- La$_2$O$_2$Te (space group I4/mmm, tetragonal): DFT (r2SCAN) (remark: without LO-TO splitting) top zone-centre optical mode 416 cm^-1
- Cd2MnSnO6 (space group R3): DFT (r2SCAN) largest atomic magnetic moment 2.54 μB, J$_s$ 0.00 T, energy advantage of parallel spin alignment over the best alternative arrangement -1 meV per magnetic atom
- Ag$_2$CdS$_4$Si (space group Pc, monoclinic): HSE06 with spin-orbit coupling difference between the direct and fundamental band gaps (HSE06+SOC) 0.06 eV, HSE06 band gap reduction due to spin-orbit coupling 0.01 eV
- minrecordite C$_2$CaO$_6$Zn: rev-vdW-DF2 theoretical energy band gap 4.03 eV
- cadmium aluminum bismuth telluride CdAlBiTe (space group R3m, rhombohedral): HSE06+D3 theoretical minimum direct band gap 0.88 eV, density 6.22 g/cm^3, formation energy with respect to competing phases 38 meV atom⁻¹
- magnesium cadmium telluride MgCd$_2$Te$_3$ (space group Imm2, orthorhombic), temperature: 600, bands: hse06, carriers: electrons, doping: 19: derived from AMSET without the carriers' screening of phonons (r2SCAN's bands fitted to HSE06's, with spin-orbit coupling), and from the phonons' Boltzmann equation (r2SCAN+rVV10) peak n-type ZT at 600 K with the lattice thermal conductivity scaled from 300 K 0.125
- Pr2ZnBi4 (space group P-4m2): DFT (r2SCAN) bulk modulus B$_0$ 56 GPa
- AlGeO$_5$Y(201) surface (space group Pbam, orthorhombic): DFT (r2SCAN) ionization potential (IP) 6.15 eV
- double perovskite Ba$_2$MnMoO$_6$(110) surface (space group Fm$\bar{3}$m, cubic): r2SCAN+U ionization potential (IP) 4.71 eV
- La2Al7 (space group C2/m), (11-2) surface: DFT (r2SCAN) (remark: perhaps lowered by a distortion) surface formation energy 0.89 J/m^2
- Ca2RhO3 (space group Immm): DFT (r2SCAN) volume per atom 12.9 Å3/atom
- scandium titanium nitride ScTiN$_2$ (space group P4/mmm, tetragonal): DFT (r2SCAN) volume per atom 10.3 Å3/atom
- aluminum lead telluride Al$_2$PbTe (space group I$\bar{4}$2d, tetragonal), (102) facet: r2SCAN+rVV10 surface formation energy 0.59 J/m^2
- SeSi$_2$ (space group Cmcm, orthorhombic): hybrid DFT (HSE06) theoretical minimum direct band gap 0.57 eV
- hexagonal BaZrSe3 (space group P63/mmc): r2SCAN+rVV10 majority-minus-minority spin polarisation of the current 0.00 %, root mean square Fermi velocity 2.16 10⁵ m/s, lowest plasma frequency ω$_p$ along any direction 0.35 eV, ρ × λ 748.3 10⁻¹⁶ Ω m², best-axis resistivity scaling figure of merit ρ$_0$ × λ 647.9 10⁻¹⁶ Ω m², ω$_p$,a 0.42 eV
- zirconium cobalt silicide ZrCoSi (space group Pnma, orthorhombic): DFT (r2SCAN) (remark: the magnetic order is undecided) largest atomic magnetic moment 0.84 μB, J$_s$ 0.21 T, spin polarization ratio at the Fermi energy (absolute value) 15 %, energy advantage of parallel spin alignment over the best alternative arrangement 1 meV per magnetic atom
- As$_2$BaNb$_2$O$_{11}$ (space group R$\bar{3}$c, rhombohedral): hybrid DFT (HSE06) E$_f$ -2.24 eV atom⁻¹
- calcium osmium oxide CaOsO$_3$ (space group Pnma, orthorhombic): DFT (r2SCAN) volume per atom 11.5 Å3/atom
- La$_7$Ni$_3$ intermetallic (space group P6$_3$mc, hexagonal): DFT (r2SCAN) E$_f$ -0.20 eV atom⁻¹
- magnesium technetium nitride Mg$_3$TcN$_4$ (space group Pmn2$_1$, orthorhombic): r2SCAN, from the Fermi surface ⟨ω$_p$⟩ 0.47 eV
- NaH$_2$AsO$_4$·H$_2$O (space group P2$_1$2$_1$2$_1$, orthorhombic): hybrid DFT (HSE06) theoretical minimum direct band gap 6.17 eV
- zirconium niobium silicide ZrNbSi (space group Pnma, orthorhombic), (201) facet: DFT (r2SCAN) work function φ 3.85 eV
- barium aluminum nitride Ba$_3$Al$_3$N$_5$ (space group P$\bar{1}$, triclinic): Boltzmann equation in r2SCAN ratio of coherence conductivity κ$_c$ to total lattice thermal conductivity κ$_L$ at 300 K (BTE with the r2SCAN functional) 8.00 %, lattice thermal conductivity anisotropy ratio κ$_{max}$/κ$_{min}$ at 300 K (BTE, r2SCAN) 1.28, lattice thermal conductivity along the least conductive direction at 300 K (BTE, r2SCAN) 3.81 W/mK, average frequency-normalised phonon broadening at 300 K at the r2SCAN level 1.3 %, average κ$_L$ at 300 K (BTE, r2SCAN) 4.35 W/mK
- tetragonal LaO$_4$V (space group I4$_1$/amd, tetragonal): Boltzmann equation in r2SCAN ratio of coherence conductivity κ$_c$ to total lattice thermal conductivity κ$_L$ at 300 K (BTE with the r2SCAN functional) 3.58 %, lattice thermal conductivity anisotropy ratio κ$_{max}$/κ$_{min}$ at 300 K (BTE, r2SCAN) 1.40, lattice thermal conductivity along the least conductive direction at 300 K (BTE, r2SCAN) 7.13 W/mK, average frequency-normalised phonon broadening at 300 K at the r2SCAN level 1.8 %, average κ$_L$ at 300 K (BTE, r2SCAN) 8.07 W/mK